Simulation summary

1. thallium lead triiodide (TlPbI3) in Pm-3m: DFT (PBE) K0 16 GPa
2. Ga2TeSe, sheet, uniaxial strain of +2% in the sheet plane, transverse to the shortest primitive vector, no Poisson relaxation: SevenNet-l3i5+D3(BJ) (machine-learned potential) (remark: without LO-TO splitting) top zone-centre optical mode 261 cm⁻¹